Computed values

[HSE] monoclinic HfO2 (P21/c), Mg on Hf's site, charge +1, 1 unpaired electron: distance between Mg and its nearest O neighbour = 2.02 Å, spring constant for stretching between magnesium and the closest oxygen atom = 3.6 eV/Å², d(Mg–O) for the 2nd closest O atom = 2.03 Å, Mg–O stretching force constant for the 2nd nearest O atom = 2.9 eV/Å², Mg–O distance (3rd nearest O atom) = 2.04 Å, k_stretch(Mg–O) for the 3rd nearest O = 5.6 eV/Å²